Computed values

* amorphous In-Ga-Zn oxide (In:Ga:Zn = 1:3:6), O atom (neighbours Ga at 1.86 Å (which has 4 O), Ga at 1.90 Å (4 O), Zn at 2.05 Å (4 O), Zn at 2.10 Å (4 O)), defect-free, quenched sample 8, 1 eV broadening, energy scale calibrated to ZnO's measured peak: r²SCAN with a full core hole (remark: not checked against measurements; a learned potential made the glass) peak cross-section of the O K-edge absorption (1st of 2 peaks) 1.39 Mb, peak cross-section of the O K-edge absorption (2nd of 2 peaks) 1.38 Mb
* amorphous gallium-zinc oxide (1:2 Ga:Zn), O atom (neighbours Zn at 1.95 Å (which has 4 O), Zn at 1.98 Å (3 O), Ga at 2.00 Å (4 O), Zn at 2.10 Å (4 O); 2.28 Å from the defect) at an O vacancy (charge 0; the missing O was bonded to 2 Ga and 2 Zn; nearest metals Ga at 1.5 Å, Zn at 1.5 Å, Ga at 1.9 Å, Zn at 2.9 Å and Ga at 3.5 Å), 1 eV line broadening, absolute energy scale set by the measured peak of ZnO: r²SCAN with a full core hole (remark: not checked against measurements; a learned potential made the glass) peak cross-section of the O K-edge absorption (1st of 4 peaks) 0.68 Mb, peak cross-section of the O K-edge absorption (2nd of 4 peaks) 1.05 Mb, peak cross-section of the O K-edge absorption (3rd of 4 peaks) 0.58 Mb, peak cross-section of the O K-edge absorption (4th of 4 peaks) 0.49 Mb
* amorphous gallium-zinc oxide (5:1 Ga:Zn), mean spectrum of 8 random O atoms, non-defective cell, melt-quench realization 2, spectrum broadened by 1 eV, photon energies calibrated using the experimental ZnO peak: r²SCAN with a full core hole (remark: not checked against measurements; a learned potential made the glass) peak cross-section of the O K-edge absorption (the only peak) 1.11 Mb
* a-InGaZnO (In:Ga:Zn = 3:2:1), O atom (neighbours Ga at 1.93 Å (which has 4 O), In at 2.04 Å (4 O), In at 2.20 Å (5 O), In at 2.50 Å (5 O); 2.03 Å from the defect) at an O vacancy (charge +2; the missing O was bonded to 1 In, 1 Ga and 1 Zn; nearest metals Ga at 2.1 Å, Zn at 2.1 Å, In at 2.2 Å, Ga at 3.1 Å and Ga at 3.3 Å), 1 eV line broadening, absolute energy scale set by the measured peak of ZnO: LAK with a full core hole on r²SCAN geometries (remark: not checked against measurements; a learned potential made the glass) peak cross-section of the O K-edge absorption (1st of 2 peaks) 1.40 Mb, peak cross-section of the O K-edge absorption (2nd of 2 peaks) 0.58 Mb
* amorphous InGaZnO4 of low density (4.75 g/cm³), O atom (neighbours In at 2.06 Å (which has 5 O), In at 2.09 Å (5 O), In at 2.13 Å (6 O)), defect-free, quenched sample 3, rearranged to a lower form, 1 eV broadening, energy scale calibrated to ZnO's measured peak: r²SCAN with a full core hole (remark: not checked against measurements; a learned potential made the glass) peak cross-section of the O K-edge absorption (1st of 3 peaks) 0.96 Mb, peak cross-section of the O K-edge absorption (2nd of 3 peaks) 0.55 Mb, peak cross-section of the O K-edge absorption (3rd of 3 peaks) 0.71 Mb
* a-InGaZnO (In:Ga:Zn = 1:2:1), O atom (of a hydroxyl; neighbours Ga at 2.03 Å (which has 5 O), Zn at 2.04 Å (4 O), In at 2.16 Å (6 O); H at 0.994 Å; 0.99 Å from the defect) at interstitial H (charge +1; as a hydroxyl; nearest metals Zn at 2.4 Å, Ga at 2.5 Å, In at 2.7 Å, Zn at 2.8 Å and Zn at 2.9 Å), 1 eV line broadening, absolute energy scale set by the measured peak of ZnO: r²SCAN with half a core hole (remark: not checked against measurements; a learned potential made the glass) peak cross-section of the O K-edge absorption (1st of 2 peaks) 0.74 Mb, peak cross-section of the O K-edge absorption (2nd of 2 peaks) 1.59 Mb
* amorphous In-Zn oxide (In:Zn = 2:1), O atom (neighbours Zn at 1.97 Å (which has 4 O), Zn at 2.08 Å (4 O), In at 2.12 Å (5 O), In at 2.23 Å (6 O)), defect-free, quenched sample 6, 1 eV broadening, energy scale calibrated to ZnO's measured peak: r²SCAN with half a core hole (remark: not checked against measurements; a learned potential made the glass) peak cross-section of the O K-edge absorption (1st of 3 peaks) 1.07 Mb, peak cross-section of the O K-edge absorption (2nd of 3 peaks) 1.01 Mb, peak cross-section of the O K-edge absorption (3rd of 3 peaks) 0.55 Mb
* amorphous indium-zinc oxide (1:5 In:Zn), O atom (neighbours Zn at 1.97 Å (which has 4 O), Zn at 2.04 Å (4 O), Zn at 2.11 Å (4 O), In at 2.11 Å (5 O)), non-defective cell, melt-quench realization 2, spectrum broadened by 1 eV, photon energies calibrated using the experimental ZnO peak: r²SCAN with a full core hole (remark: not checked against measurements; a learned potential made the glass) peak cross-section of the O K-edge absorption (1st of 3 peaks) 1.05 Mb, peak cross-section of the O K-edge absorption (2nd of 3 peaks) 1.03 Mb, peak cross-section of the O K-edge absorption (3rd of 3 peaks) 0.46 Mb
* a-InGaZnO (In:Ga:Zn = 1:1:2), O atom (neighbours Zn at 1.98 Å (which has 4 O), Zn at 1.99 Å (4 O), In at 2.18 Å (6 O), In at 2.18 Å (6 O)), non-defective cell, melt-quench realization 8, spectrum broadened by 1 eV, photon energies calibrated using the experimental ZnO peak: r²SCAN with half a core hole (remark: not checked against measurements; a learned potential made the glass) peak cross-section of the O K-edge absorption (1st of 3 peaks) 0.95 Mb, peak cross-section of the O K-edge absorption (2nd of 3 peaks) 1.02 Mb, peak cross-section of the O K-edge absorption (3rd of 3 peaks) 0.95 Mb
* amorphous In-Ga oxide (In:Ga = 1:1), O atom (neighbours Ga at 2.01 Å (which has 5 O), In at 2.16 Å (5 O), In at 2.24 Å (4 O), In at 2.34 Å (6 O); 2.62 Å from the defect) at an O vacancy (charge +2; the missing O was bonded to 2 In and 1 Ga; nearest metals In at 2.3 Å, In at 2.4 Å, Ga at 3.3 Å, In at 3.4 Å and In at 3.6 Å), 1 eV broadening, energy scale calibrated to ZnO's measured peak: r²SCAN with half a core hole (remark: not checked against measurements; a learned potential made the glass) peak cross-section of the O K-edge absorption (1st of 4 peaks) 1.26 Mb, peak cross-section of the O K-edge absorption (2nd of 4 peaks) 1.10 Mb, peak cross-section of the O K-edge absorption (3rd of 4 peaks) 0.75 Mb, peak cross-section of the O K-edge absorption (4th of 4 peaks) 0.42 Mb
* non-crystalline In2O3, O atom (neighbours In at 2.05 Å (which has 4 O), In at 2.09 Å (5 O), In at 2.10 Å (6 O); 2.91 Å from the defect) at an O vacancy (charge 0; the missing O was bonded to 4 In; nearest metals In at 1.9 Å, In at 2.1 Å, In at 2.3 Å, In at 2.8 Å and In at 3.9 Å), 1 eV line broadening, absolute energy scale set by the measured peak of ZnO: LAK with a full core hole on r²SCAN geometries (remark: not checked against measurements; a learned potential made the glass; the structure isn't a minimum in HSE06; it may ionize in a larger cell) peak cross-section of the O K-edge absorption (1st of 2 peaks) 0.84 Mb, peak cross-section of the O K-edge absorption (2nd of 2 peaks) 0.67 Mb
* amorphous gallium-zinc oxide (2:1 Ga:Zn), O atom (neighbours Ga at 1.84 Å (which has 4 O), Ga at 1.86 Å (4 O), Ga at 1.89 Å (5 O)), non-defective cell, melt-quench realization 3, spectrum broadened by 1 eV, photon energies calibrated using the experimental ZnO peak: LAK with a full core hole on r²SCAN geometries (remark: not checked against measurements; a learned potential made the glass) peak cross-section of the O K-edge absorption (the only peak) 1.21 Mb